First-principles data

According to DFT-r2SCAN, Pr3GaO6 [Cmc21] has an enthalpy of formation of -3.27 eV per atom. According to DFT-r2SCAN, Lu2CH2 [P-3m1] has an enthalpy of formation of -0.72 eV per atom. At the DFT-r2SCAN level, CaAl5 [Cmcm] shows an enthalpy of formation of -0.14 eV per atom. According to DFT-r2SCAN, CaPd4As2 [P42/mnm] has an enthalpy of formation of -0.70 eV per atom. At the DFT-r2SCAN level, ScPd6Ga [Cmmm] shows an enthalpy of formation of -0.67 eV per atom. According to DFT-r2SCAN, Ca2ZrO4 [Pbam] has an enthalpy of formation of -3.50 eV per atom. At the HSEsol level, Lu2Sn2O7 [Fd-3m] shows an enthalpy of formation of -2.72 eV per atom. According to DFT-r2SCAN, Sr24MgIr7O48 [P-1] has an enthalpy of formation of -2.28 eV per atom. At the DFT-r2SCAN level, Ag8Cu8Hg8MnGe7S32 [I-4] shows an enthalpy of formation of -0.34 eV per atom. According to DFT-r2SCAN, Cu2GaS3 [Cc] has an enthalpy of formation of -0.58 eV per atom. According to DFT-r2SCAN, beta-Hf2O(PO4)2 has an enthalpy of formation of -3.12 eV per atom. At the DFT-r2SCAN level, RuIr2 [P-3m1] shows an enthalpy of formation of -0.02 eV per atom.